Calculated properties

r2SCAN+rVV10 run on yttrium copper aluminum phosphide YCuAlP (Pmmn, orthorhombic) finished: volume = 18.6 Å³/atom
r2SCAN run on intermetallic VRhGa2 (R-3m, rhombohedral) finished: magnetic moment = 0.00 μB/atom
r2SCAN run on Cs4(OH)I3 (P4mm, tetragonal) finished: density = 4.09 g/cm³, cohesive energy = 2.93 eV/atom
r2SCAN run on iron cobalt nickel boride FeCoNi2B2 (Fmm2, orthorhombic) finished: energy above competing phases = 50 meV/atom, states at Fermi level = 0.58 per eV per atom
r2SCAN run on In5AlO4 (P-3m1) finished: formation energy = -1.57 eV/atom
r2SCAN+rVV10 run on IrP2O5 (P321, trigonal) finished: formation energy = -1.73 eV/atom
r2SCANh run on lithium thiogermanate (Li4GeS4) (Pnma, orthorhombic) finished: energy of hydrolysis to H2S = 0.01 eV per H₂O
r2SCAN run on Mn4SiB2 (Cmmm, orthorhombic) finished: density = 6.16 g/cm³, energy above competing phases = 124 meV/atom, cohesive energy = 4.57 eV/atom, states at Fermi level = 0.43 per eV per atom
r2SCAN+rVV10 run on TeSe2 (C2, monoclinic), (20-1)-oriented surface finished: surface energy = 0.28 J/m2
r2SCAN+rVV10 run on copper gallium oxide Cu3GaO6 (R3, rhombohedral) finished: density = 6.30 g/cm³, energy above competing phases = 63 meV/atom, cohesive energy = 4.23 eV/atom
G0W0@r2SCAN run on Ca2SnI3 (P3m1), start: r²SCAN finished: least direct gap by G0W0 from r2SCAN = 1.84 eV, excess of the least direct gap over the band gap by G0W0 from r2SCAN = 0.10 eV
r2SCAN+rVV10 run on C28H30O2N8Se8S4 (P-1, triclinic), (001)-oriented surface finished: surface energy = 0.20 J/m2
r2SCAN+rVV10 run on potassium thallium mercury telluride KTlHg2Te4 (I-42m, tetragonal), (100)-oriented surface (remark: perhaps lowered by a distortion) finished: surface energy = 0.17 J/m2
r2SCAN run on beryllium oxide (BeO) (F-43m, cubic) finished: theoretical least direct gap = 8.51 eV [observed: BeO (wurtzite, P63mc): band gap 10.59 eV]
r2SCAN run on LaY2Fe4Rh2GeSi5 (Cmcm, orthorhombic) finished: largest atomic moment = 2.71 μB, magnetisation = 0.49 T, size of the spin polarisation at Fermi level = 25 %, lead of parallel spins over the best other order = 5.3 meV per magnetic atom
r2SCAN run on calcium copper nitride CaCuN (P4_2/mmc, tetragonal), (102)-oriented surface finished: surface energy = 1.40 J/m2
r2SCAN+rVV10 run on chromium monotelluride (CrTe) (P4/nmm, tetragonal) finished: depth of a free layer's highest filled level below the vacuum's = 5.05 eV, step in the vacuum level across a free layer = 0.00 eV, theoretical excess of a free layer's band gap over the crystal's = 0.00 eV, net moment of a free layer = 0 μB per nm², exfoliation energy = 22.4 meV/Å²
r2SCAN+rVV10 run on Nb3SbS6 (R-3m) finished: volume = 19.6 Å³/atom
r2SCAN run on Si3B22C4 (Cm, monoclinic) finished: density = 2.64 g/cm³, energy above competing phases = 75 meV/atom, cohesive energy = 6.26 eV/atom
the learned potential PET-MAD, at its own relaxed structure and not DFT's run on Cu2Ga2O5 (P63/mmc) finished: volume in a learned potential, at its own relaxed structure = 10.75 Å³ per atom, formation energy in a learned potential, at its own relaxed structures = -1.289 eV per atom, energy above rivals in a learned potential, at its own relaxed structures = 192 meV per atom
diffusion Monte Carlo on cohesion (with LDA's fixed nodes) run on MoB2O6 (Cm, monoclinic) finished: cohesive energy by diffusion Monte Carlo = 6.01 eV per atom
r2SCAN run on Sr4ON2 (P4_122, tetragonal) finished: magnetic moment = 0.00 μB/atom
r2SCAN run on copper hafnium oxide Cu2Hf2O5 (P1, triclinic) finished: formation energy = -2.58 eV/atom
r2SCAN+rVV10 run on yttrium niobium palladium selenide YNbPd2Se5 (Pmm2, orthorhombic) finished: density = 6.52 g/cm³, energy above competing phases = 104 meV/atom, cohesive energy = 4.71 eV/atom, states at Fermi level = 0.15 per eV per atom